DFT results

We ran r²SCAN+rVV10 on ZrTiNi₂Ge₄ [P4mm] (external pressure of 15 GPa) and found that its electronic density of states near the Fermi level (within about 0.2 eV) is 0.615 states/eV per atom.
When ordered Hf₀.₅Zr₀.₅Cu [P4mm] is calculated with MS-B86bl, the electronic density of states near the Fermi level (within about 0.2 eV) is 0.555 states/eV per atom and the average Fermi velocity is 4.954 10⁵ m/s.
We ran r²SCAN+rVV10 on Al₂Si [P3̄m1] and found that its electronic density of states near the Fermi level (within about 0.2 eV) is 0.309 states/eV per atom and its average Fermi velocity is 10.88 10⁵ m/s.
When AuMg₄ [I4/mmm] is calculated with HSE06, the electronic density of states near the Fermi level (within about 0.2 eV) is 0.305 states/eV per atom.
When GeSn₆C [P3m1] (+2.4% biaxial strain in (0001), no Poisson relaxation) is calculated with PBEsol, the electronic density of states near the Fermi level (within about 0.2 eV) is 0.356 states/eV per atom, the energy relative to the unstrained structure is 10.77 meV per atom and the avg. in-plane stress (+ = tension) is 2.371 GPa.
We ran mBEEF on YNb2Al4 [I4/mmm] and found that its electronic density of states near the Fermi level (within about 0.2 eV) is 0.459 states/eV per atom.
We ran HSEsol on cubic perovskite BaMoO3 [Pm-3m] and found that its electronic density of states near the Fermi level (within about 0.2 eV) is 0.304 states/eV per atom.
We ran r²SCAN+D3(BJ) on V6PtCd [Pm-3] (remark: doubtful: the average over energy may be far from the value at the Fermi level itself, and can even change the other way) and found that its electronic density of states near the Fermi level (within about 0.2 eV) is 1.240 states/eV per atom.
We ran HSE06 on Y₃AuNiCuAl₃ [P6̄] and found that its electronic density of states near the Fermi level (within about 0.2 eV) is 0.539 states/eV per atom.
When TiTaHfAl₅ [P4/mmm] is calculated with HSE06, the electronic density of states near the Fermi level (within about 0.2 eV) is 0.338 states/eV per atom, the G_VRH is 87.37 GPa, the polycrystalline Young's modulus (Hill) is 212.1 GPa, the elastic constant C11 is 205.5 GPa, the elastic constant C12 is 113.8 GPa and the elastic constant C13 is 59.98 GPa.
When Pb₂In₂STe₄ [R3m] (lattice fixed to that of Pb₂Bi₂STe₄) is calculated with r²SCAN+rVV10, the electronic density of states near the Fermi level (within about 0.2 eV) is 0.267 states/eV per atom.
When AgTaNbMo₃ [Cmm2] is calculated with HSE06, the electronic density of states near the Fermi level (within about 0.2 eV) is 0.623 states/eV per atom.